{"compound": "hcp Cu", "space_group": "No. 194", "system": "-1% biaxial strain in the (0001) plane", "method": "DFT (PBEsol)", "frequency of the lowest Γ-point optical mode (negative values denote imaginary frequencies) [1/cm]": 105.2}